When tetragonal ZnFe$_3$V$_2$ (space group P4/mmm) is calculated with r²SCAN, the atomic volume is 12 Å³/atom. We ran r²SCAN on tetragonal Ni$_9$NbGe$_2$ (space group P4/mmm) and found that its atomic volume is 11 Å³/atom. We ran r²SCAN on monoclinic Zn$_4$B$_2$O$_7$ (space group C2) and found that its atomic volume is 13 Å³/atom. We ran r²SCAN on LaCo9Ge4 (space group I4/mcm) and found that its atomic volume is 13 Å³/atom. We ran r²SCAN on TbCo3Ga2 (space group P6/mmm) and found that its atomic volume is 15 Å³/atom. When Sc3GaAl (space group Cmcm) is calculated with r²SCAN, the atomic volume is 20 Å³/atom. When Cs2KMn3F12 (space group C2/c) is calculated with r²SCAN+U, the atomic volume is 17 Å³/atom. We ran r²SCAN on monoclinic Pd$_6$Ti$_3$Sc (space group P2$_1$/m) and found that its atomic volume is 16 Å³/atom. When LiV4OF11 (space group P1) is calculated with r²SCAN+U, the atomic volume is 12 Å³/atom. When orthorhombic GaNi$_6$B$_2$ (space group Immm) is calculated with r²SCAN, the atomic volume is 10 Å³/atom. When Y4CuZn (space group P4/mmm) is calculated with r²SCAN, the atomic volume is 26 Å³/atom. We ran r²SCAN+rVV10 on monoclinic Pd$_2$AgTe$_4$ (space group P2/m) and found that its atomic volume is 25 Å³/atom.